First-principles data

* Nb3WS8 (C2/m, #12): optB86b-vdW (remark: doubtful: it includes the strain energy of another functional's geometry) E_f -1.04 eV/atom
* BaZnGa2Si (I-4m2, #119): PBEsol E_f -0.35 eV/atom
* Ti2Pt3 (I4/mmm, #139): PET-OMat-S (machine-learned potential) E_f -0.83 eV/atom
* Ge3C (R3m, #160): OFR2 (remark: doubtful: it includes the strain energy of another functional's geometry) E_f 0.51 eV/atom
* TiNbAl4 (Amm2, #38): SevenNet-l3i5 (machine-learned potential) E_f -0.44 eV/atom
* BaCuF4 (P4/mbm): SevenNet-l3i5 (machine-learned potential) E_f -2.75 eV/atom
* LiScSe2 (R-3m): mBEEF E_f -1.74 eV/atom
* LaGa2Si2 (P-3m1, #164): AM05 E_f -0.39 eV/atom
* yttrium orthoaluminate (Pmc21, #26): vdW-DF-cx (remark: doubtful: it includes the strain energy of another functional's geometry) E_f -3.60 eV/atom; vs experimental value: YAlO3 (perovskite, Pnma): formation enthalpy -1813.4 kJ/mol (298 K)
* Rb2AgIrCl6 (I4/m, #87): r²SCAN E_f -1.35 eV/atom
* Mg2CdZn2O5 (R-3m, #166): r²SCAN E_f -2.06 eV/atom
* CaAu2 (Imma, #74): PET-OMat-S (machine-learned potential) E_f -0.73 eV/atom
* AuSbTe (C2/c, #15): PET-OMat-S (machine-learned potential) E_f -0.13 eV/atom
* MgZrGa6 (P4/mmm, #123): AM05 (remark: doubtful: it includes the strain energy of another functional's geometry) E_f -0.30 eV/atom
* K2BaMgP2 (P-4m2, #115): r²SCAN E_f -0.64 eV/atom
* Hf2Ti3Ir (R-3m, #166): revTPSS (remark: doubtful: it includes the strain energy of another functional's geometry) E_f -0.42 eV/atom
* Pt2Cu2InSn (I4mm, #107): MACE-MPA-0 (machine-learned potential) E_f -0.33 eV/atom
* AgGeTaO5 (C2/c, #15): PBEsol E_f -1.89 eV/atom
* Pb2HfZrO6 (R3, #146): MACE-MPA-0 (machine-learned potential) (remark: doubtful: it relaxed to a cell whose proportions differ from the given one's by over 8%) E_f -2.65 eV/atom
* In4Ga2P3As3 (Pmm2, #25): HSE06 E_f -0.37 eV/atom
* TlInSe2O6F2 (Pm): SevenNet-l3i5 (machine-learned potential) E_f -1.20 eV/atom
* NaLiHgSiSe4 (I-4): PBEsol+D3(BJ) E_f -0.62 eV/atom
* Cr3WSb8 (P422, #89): SCAN (remark: doubtful: it includes the strain energy of another functional's geometry) E_f 0.12 eV/atom
* SnSi6C (P3m1, #156): LDA E_f 0.41 eV/atom